Computed values

Compound & System & Method & Remark & Result \\
\hline
α-cristobalite SiO2(101) with 4.9 single silanols per nm² & band of the antisymmetric Si-N stretch of N bonded to two C and Si (mixed with the symmetric N-C stretch of CH3 bonded to N; one mode per cell) at the reacting site after the step O-SiMe3* + SiH(NMe2)3 → O-SiH(NMe2)2* + SiMe3(NMe2) (earlier: SiMe3(NMe2) binds at O-H and loses NMe2 as HNMe2), 1.6 nm² cell & rev-vdW-DF2 & such values missed their lab check in r2SCAN+rVV10; the product may have lower forms; less sure, as it couples to atoms that were held & harmonic vibrational wavenumber ν̃ 685 1/cm \\
Si(111) with adsorbed H covering the rest of the surface & band of the scissor of SiH2 bonded to Cl and Si (one mode per cell) at the reacting site after the step SiH2Cl2(g) → SiH2Cl* + Cl* (at two neighbouring top atoms (bare Si and bare Si)), cell area 1.2 nm² & r2SCAN+rVV10 & the product may have lower forms & harmonic vibrational wavenumber ν̃ 928 1/cm; ω_harm (D in place of H) 671 1/cm \\
adsorbate-free Ru(0001) & band of the bend of CH bonded to two C and Ru (mixed with the C-C stretch of CH bonded to two C and Ru; bend of CH bonded to two C and two Ru; the 3rd highest in wavenumber of 6 such; 2 modes per cell) at the reacting site before the step C5H5* → C5H4* + H* (earlier: Cp is adsorbed alone), cell area 1.0 nm² & r2SCAN+rVV10 & such values missed their lab check in r2SCAN+rVV10 & mean harmonic wavenumber weighted by IR intensity 1051 1/cm \\
aminated monoclinic HfO2(001), with 3.8 bridging NH2 and 3.8 bridging OH per nm² & band of the Mo-O stretch of O bonded to Hf and Mo (mixed with the wag of NH2 bonded to two Hf; one mode per cell) at the reacting site after the step N-H* + MoO2Cl2 → N-MoO2Cl* + HCl, 1.1 nm² cell & PBEsol & such values missed their lab check in r2SCAN+rVV10; the product may have lower forms & harmonic vibrational wavenumber ν̃ 775 1/cm \\
gallium monophosphide & V_P-N_P pair, charge +1, C1 symmetry, local vibrational mode: the highest of 3, mainly a stretch of Ga-N & PBEsol at r2SCAN's lattice & - & harmonic vibrational frequency (64-site supercell, single k-point) 543 1/cm \\
adsorbate-free Mo(110) & band of the antisymmetric C-H stretch of CH3 bonded to In and Mo (one mode per cell) at the reacting site after the step InMe3 → InMe2* + Me*, cell area 1.1 nm² & r2SCAN+rVV10 & such values missed their lab check in r2SCAN+rVV10; the product may have lower forms & harmonic vibrational wavenumber ν̃ 3103 1/cm; Morse-corrected vibrational frequency 2971 1/cm; ω_harm (D in place of H) 2300 1/cm \\
adsorbate-free Al(111) & band of the Al-C stretch of C bonded to Al and O (one mode per cell) at the reacting site after the step Mo(CO)6 → Mo(CO)5* + CO*, cell area 1.1 nm² & rev-vdW-DF2 & such values missed their lab check in r2SCAN+rVV10; the product may have lower forms & harmonic vibrational wavenumber ν̃ 377 1/cm \\
amorphous InGaZnO₄ surface with 6.9 OH groups per nm² & band of the O-H stretch of weakly hydrogen-bonded OH bonded to Ga and In (one mode per cell) at the reacting site after the step O-H* + O-SiMe2(NMe2)* → (O)2SiMe2* + HNMe2 (earlier: SiMe2(NMe2)2 binds at O-H and loses NMe2 as HNMe2), cell area 1.2 nm² & PBEsol & such values missed their lab check in r2SCAN+rVV10; one small patch, and a learned potential made the glass; the product may have lower forms & harmonic vibrational wavenumber ν̃ 3548 1/cm \\
hydroxylated α-Al2O3(0001), with 15.3 bridging OH per nm² & band of the bend of CH bonded to two C and Ru (mixed with the bend of OH bonded to two Al; the 5th highest in wavenumber of 5 such; 6 modes per cell) at the reacting site after the step O-H* + RuCp2 → O-Ru(C5H5)* + CpH, 1.4 nm² cell & r2SCAN+rVV10 & such values missed their lab check in r2SCAN+rVV10; the product may have lower forms & mean harmonic wavenumber weighted by IR intensity 813 1/cm; ω_harm (D in place of H) 676 1/cm \\
bare Rh(111) & band of the in-plane vibration of H bonded to three Rh (the lower in wavenumber of 2 such; 2 modes per cell) at the reacting site after the step H2 → H* + H* (H2 dissociates at a bond to H), 1.0 nm² cell & rev-vdW-DF2 & such values missed their lab check in r2SCAN+rVV10; the product may have lower forms & mean harmonic wavenumber weighted by IR intensity 712 1/cm \\
gallium mononitride & Beᵢ-Al_Ga pair, charge +2, Cs symmetry, local vibrational mode: the 3rd highest of 10 found about its light atoms & PBEsol at r2SCAN's lattice & further local modes may be missing & ω_harm 763 1/cm \\
β-Si₃N₄(0001) with 6.0 OH/nm² and 6.0 NH/nm² & band of the Si-O stretch of OH bonded to Si (3 modes per cell) at the reacting site before the step O-H* + HfCl4 → O-HfCl3* + HCl, cell area 1.5 nm² & r2SCAN+rVV10 & such values missed their lab check in r2SCAN+rVV10 & mean harmonic wavenumber weighted by IR intensity 911 1/cm; ω_harm (D in place of H) 897 1/cm \\
zinc monoxide & S_O-Na_Zn pair, charge +3, C1 but nearly Cs symmetry, local vibrational mode: the highest of 6 found about its light atoms & r2SCAN & its lab check passed, but had no case like this; further local modes may be missing & ω_harm 773 1/cm; ω_harm (³²S → ³⁴S at the defect S atom) 766 1/cm \\
adsorbate-free W(110) & band of the bend of CH bonded to two C and three W (mixed with the bend of CH bonded to two C and W; the highest in wavenumber of 3 such; one mode per cell) at the reacting site after the step RuCp2 → Ru(C5H5)* + C5H5*, cell area 1.1 nm² & PBEsol & such values missed their lab check in r2SCAN+rVV10; the product may have lower forms & harmonic vibrational wavenumber ν̃ 1141 1/cm \\
adsorbate-free Co(0001) & band of the C-H stretch of CH bonded to two C and two Co (one mode per cell) at the reacting site after the step aniline → NHPh* + H* (aniline dissociates at a bond to H), cell area 0.8 nm² & PBEsol & such values missed their lab check in r2SCAN+rVV10; the product may have lower forms & harmonic vibrational wavenumber ν̃ 2841 1/cm \\
adsorbate-free Ir(111) & band of the umbrella of CH3 bonded to Si (3 modes per cell) at the reacting site before the step SiMe3* → SiMe2* + Me* (earlier: SiMe3(NMe2) dissociates at its bond to NMe2), cell area 1.0 nm² & rev-vdW-DF2 & such values missed their lab check in r2SCAN+rVV10 & mean harmonic wavenumber weighted by IR intensity 1218 1/cm \\